At the r2SCAN ΔSCF on r2SCAN+rVV10 geometries level, a C atom (bonded to H and 2 C, and to Mo of the surface; one of 2 alike) of intact adsorbed CpH on bare Mo(110) (coverage 0.89 per nm²) (remark: not checked against measurements) shows a core-level C 1s binding-energy shift (relative to C bonded to H and 2 C in gaseous CpH, C-C 1.35 to 1.46 Å, after adding the adsorbate-free surface's work function) of -1.25 eV, an initial-state part of the C 1s shift (relative to C bonded to H and 2 C in gaseous CpH, C-C 1.35 to 1.46 Å, after adding the adsorbate-free surface's work function) of 1.95 eV and a final-state (screening) part of the C 1s shift (relative to C bonded to H and 2 C in gaseous CpH, C-C 1.35 to 1.46 Å, after adding the adsorbate-free surface's work function) of -3.20 eV.